With r2SCAN ΔSCF on r2SCAN+rVV10 geometries, we obtain for a Cl atom (bonded to B, and to Hf of the surface) of intact adsorbed BCl3 on F-terminated monoclinic HfO₂(001) (7.6 bridging F/nm²) (coverage = 0.95/nm2) (remark: its lab check passed, but had no case like this; one of several forms of this termination; the surface is metastable, as it has a lower form; partly dissociated, with a bond stretched by over 18%) a Cl 2p3/2 core ionization energy (relative to the vacuum level of the surface with no adsorbate, calibrated using one experimental peak) of 204.39 eV.
Calculations on a Cl atom (bonded to Sn; accepting an H bond from O; one of 2 alike) of intact adsorbed SnCl2 on α-cristobalite SiO₂(101) surface with 4.9 single silanol groups per nm² (coverage = 0.61/nm2) with PBEsol ΔSCF on r2SCAN+rVV10 geometries (remark: its lab check passed, but had no case like this) yield a Cl 2p3/2 core ionization energy (relative to the vacuum level of the surface with no adsorbate, calibrated using one experimental peak) of 204.40 eV.
Calculations on a Cl atom (in Cl5Si2; bonded to Si, and to Cu of the surface; Cl-Si 2.17 Å, Cl-surface Cu 2.55 Å) of reacted Si2Cl6 (split into Cl5Si2 (on Cu) and Cl (on Cu)) on clean Cu(100) surface (coverage = 0.99/nm2) with RPBE ΔSCF on r2SCAN+rVV10 geometries (remark: its lab check passed, but had no case like this; other products may be lower) yield a Cl 2p3/2 core-level binding energy relative to E_F (calibrated against one experimental peak) of 199.14 eV.
With r2SCAN ΔSCF on r2SCAN+rVV10 geometries, we obtain for a Cl atom (bonded to 3 Co of the surface; one of 2 alike) of the adsorbed product of the step TiCl3* → TiCl2* + Cl* (earlier: TiCl4 dissociates at its bond to Cl) on clean Co(0001) surface (coverage = 1.19/nm2) (remark: its lab check passed, but had no case like this; the product may have lower forms) a Cl 2p3/2 core-level binding energy relative to E_F (calibrated against one experimental peak) of 198.63 eV.
With HSE06 ΔSCF on r2SCAN+rVV10 geometries, we obtain for a Cl atom (in Cl2Hf; bonded to Hf, and to Zr of the surface) of the adsorbed product of the step O-H* + O-HfCl3* → (O)2HfCl2* + HCl (earlier: HfCl4 binds at O-H and loses Cl as HCl) on hydroxylated monoclinic ZrO2(-111), with 4.5 bridging OH per nm² (coverage 0.75 per nm²) (remark: its lab check passed, but had no case like this; the product may have lower forms) a Cl 2p3/2 core ionization energy (relative to the vacuum level of the surface with no adsorbate, calibrated using one experimental peak) of 203.19 eV.
With r2SCAN ΔSCF on r2SCAN+rVV10 geometries, we obtain for a Cl atom (in Cl3Si; bonded to Si; Cl-Si 2.02 Å; one of 2 alike) of the adsorbed product of the step Si2Cl6 → SiCl3* + SiCl3* (SiCl3 = trichlorosilyl) on pristine (101̄0)-oriented slab of wurtzite-phase ZnO (coverage = 0.75/nm2) (remark: its lab check passed, but had no case like this; the product may have lower forms) a Cl 2p3/2 core ionization energy (relative to the vacuum level of the surface with no adsorbate, calibrated using one experimental peak) of 205.47 eV.
Calculations on a Cl atom (bonded to In) of intact adsorbed InCl3 on Ir(111) with one fcc-bound O atom per four top-layer Ir atoms (2×2 periodicity) (coverage = 0.98/nm2) with r2SCAN ΔSCF on r2SCAN+rVV10 geometries (remark: its lab check passed, but had no case like this; partly dissociated, with a bond stretched by over 18%) yield a Cl 2p3/2 core-level binding energy relative to E_F (calibrated against one experimental peak) of 197.73 eV.
With r2SCAN ΔSCF on r2SCAN+rVV10 geometries, we obtain for a Cl atom (bonded to Si, and to Ti of the surface; one of 2 alike) of intact adsorbed SiCl2 on bare TiN(100) (coverage 0.86 per nm²) (remark: its lab check passed, but had no case like this) a Cl 2p3/2 core-level binding energy relative to E_F (calibrated against one experimental peak) of 200.01 eV.
Calculations on a Cl atom (bonded to Al of the surface; accepting an H bond from O) of reacted SiH2Cl2 (split into ClH3OSi (with OH from the slab, with no bond to the surface) and Cl (on Al)) on hydroxylated (0001)-oriented α-Al₂O₃ slab with 5.1 singly coordinated and 5.1 bridging OH groups per nm² (coverage = 0.73/nm2) with HSE06 ΔSCF on r2SCAN+rVV10 geometries (remark: its lab check passed, but had no case like this; other products may be lower) yield a Cl 2p3/2 core ionization energy (relative to the vacuum level of the surface with no adsorbate, calibrated using one experimental peak) of 204.59 eV.
Calculations on a Cl atom (bonded to Ga) of intact adsorbed GaCl3 on clean Rh(111) surface (coverage = 1.01/nm2) with PBEsol ΔSCF on r2SCAN+rVV10 geometries (remark: its lab check passed, but had no case like this; at best metastable, as a reacted form is lower; a charge-transfer final state, so the main line may lie higher) yield a Cl 2p3/2 core-level binding energy relative to E_F (calibrated against one experimental peak) of 197.92 eV.
With HSE06 ΔSCF on r2SCAN+rVV10 geometries, we obtain for a Cl atom (bonded to Zr) of intact adsorbed ZrCl4 on bare TiO₂ anatase (101) surface (coverage = 0.86/nm2) (remark: its lab check passed, but had no case like this) a Cl 2p3/2 core ionization energy (relative to the vacuum level of the surface with no adsorbate, calibrated using one experimental peak) of 203.47 eV.
Calculations on a Cl atom (bonded to W; one of 2 alike) of intact adsorbed WCl5 on 0.25 ML O(hcp)/Ru(0001)-(2×2) (coverage = 0.99/nm2) with PBEsol ΔSCF on r2SCAN+rVV10 geometries (remark: its lab check passed, but had no case like this) yield a Cl 2p3/2 core-level binding energy relative to E_F (calibrated against one experimental peak) of 197.64 eV.
Calculations on a Cl atom (bonded to Si of the surface) of reacted SiH2Cl2 (split into ClH2Si (on N) and Cl (on Si)) on beta-Si₃N₄ (101̄0) (clean surface) (coverage = 0.76/nm2) with PBEsol ΔSCF on r2SCAN+rVV10 geometries (remark: its lab check passed, but had no case like this; other products may be lower) yield a Cl 2p3/2 core ionization energy (relative to the vacuum level of the surface with no adsorbate, calibrated using one experimental peak) of 205.37 eV.
Calculations on a Cl atom (bonded to Si of the surface) of reacted NbCl5 (split into Cl3Nb (on Ni and Si), Cl (on Si) and Cl (on Ni and Si)) on clean NiSi(010) (Pnma setting, b the shortest axis) (coverage = 0.89/nm2) with PBEsol ΔSCF on r2SCAN+rVV10 geometries (remark: its lab check passed, but had no case like this; the thin slab distorts; the surface is metastable, as it has a lower form; other products may be lower) yield a Cl 2p3/2 core-level binding energy relative to E_F (calibrated against one experimental peak) of 198.38 eV.
Calculations on a Cl atom (bonded to 2 In of the surface) of reacted HfCl4 (split into Cl3Hf (on In and O) and Cl (on In)) on clean bixbyite In₂O₃(111) surface (coverage = 0.56/nm2) with PBEsol ΔSCF on r2SCAN+rVV10 geometries (remark: its lab check passed, but had no case like this; other products may be lower) yield a Cl 2p3/2 core ionization energy (relative to the vacuum level of the surface with no adsorbate, calibrated using one experimental peak) of 203.37 eV.
With r2SCAN ΔSCF on r2SCAN+rVV10 geometries, we obtain for a Cl atom (in BCl2; bonded to B, and to W of the surface) of the adsorbed product of the step BCl3 → BCl2* + Cl* on clean W(110) surface (coverage = 0.88/nm2) (remark: its lab check passed, but had no case like this; the product may have lower forms) a Cl 2p3/2 core-level binding energy relative to E_F (calibrated against one experimental peak) of 199.20 eV.
Calculations on a Cl atom (bonded to Ga, and to Si of the surface; one of 2 alike) of intact adsorbed GaCl3 on bare CoSi2(111), ending in a Si-Co-Si trilayer (coverage 0.91 per nm²) with RPBE ΔSCF on r2SCAN+rVV10 geometries (remark: its lab check passed, but had no case like this; partly dissociated, with a bond stretched by over 18%; at best metastable, as a reacted form is lower) yield a Cl 2p3/2 core-level binding energy relative to E_F (calibrated against one experimental peak) of 198.71 eV.
Calculations on a Cl atom (in Cl3Ti; bonded to Ti) of the adsorbed product of the step TiCl4 → TiCl3* + Cl* on clean Pt(111) surface (coverage = 0.94/nm2) with r2SCAN ΔSCF on r2SCAN+rVV10 geometries (remark: its lab check passed, but had no case like this; the program warned about the relaxation's electronic state; the product may have lower forms) yield a Cl 2p3/2 core-level binding energy relative to E_F (calibrated against one experimental peak) of 197.98 eV.
With PBEsol ΔSCF on r2SCAN+rVV10 geometries, we obtain for a Cl atom (bonded to W, and to Ta of the surface; Cl-W 2.43 Å, Cl-surface Ta 2.41 Å; one of 2 alike) of intact adsorbed WCl5 on bare cubic TaN(100), distorted (coverage 0.65 per nm²) (remark: its lab check passed, but had no case like this; the thin slab distorts; the surface is metastable, as it has a lower form; the slab is probably too thin, so it may be 0.4 eV off) a Cl 2p3/2 core-level binding energy relative to E_F (calibrated against one experimental peak) of 199.52 eV.
Calculations on a Cl atom (in C3H7Cl2Si; bonded to Si, and to Cu of the surface) of reacted Si(nPr)Cl3 (split into C3H7Cl2Si (on Cu and O) and Cl (on Cu)) on bare Cu2O(111) (coverage 0.81 per nm²) with r2SCAN ΔSCF on r2SCAN+rVV10 geometries (remark: its lab check passed, but had no case like this; another termination may be more stable; the surface is metastable, as it has a lower form; includes a rearrangement of the slab; other products may be lower) yield a Cl 2p3/2 core ionization energy (relative to the vacuum level of the surface with no adsorbate, calibrated using one experimental peak) of 205.61 eV.
Calculations on a surface Cl atom (bonded to Mo of the adsorbate; 0.8 Å below the adsorbate-free surface's top heavy atom) beside reacted MoO2Cl2 (turned into Cl3MoO2 (with Cl from the slab, on Si)) on Si₀.₅Ge₀.₅(100)-(2×1) slab whose dimer atoms each carry one Cl (coverage = 0.82/nm2) with r2SCAN ΔSCF on r2SCAN+rVV10 geometries (remark: its lab check passed, but had no case like this; one random arrangement of the alloy; other products may be lower; less sure, as electrons probably drifted into a level that the hole pulls down) yield a Cl 2p3/2 core ionization energy (relative to the vacuum level of the surface with no adsorbate, calibrated using one experimental peak) of 204.05 eV.
Calculations on a Cl atom (bonded to Si of the surface) of reacted HCl (split into Cl (on Si) and H (on C)) on clean 4H-SiC(112̄0) surface (coverage = 0.93/nm2) with r2SCAN ΔSCF on r2SCAN+rVV10 geometries (remark: other products may be lower) yield a Cl 2p3/2 core ionization energy (relative to the vacuum level of the surface with no adsorbate, calibrated using one experimental peak) of 204.06 eV.
With r2SCAN ΔSCF on r2SCAN+rVV10 geometries, we obtain for a Cl atom (in ClH2Si; bonded to Si, and to La of the surface) of reacted SiH2Cl2 (split into ClH2Si (on La and O) and Cl (on La)) on clean (0001) surface of hexagonal La₂O₃ (coverage = 0.83/nm2) (remark: its lab check passed, but had no case like this; other products may be lower; a little less sure, as it converged slowly) a Cl 2p3/2 core ionization energy (relative to the vacuum level of the surface with no adsorbate, calibrated using one experimental peak) of 204.36 eV.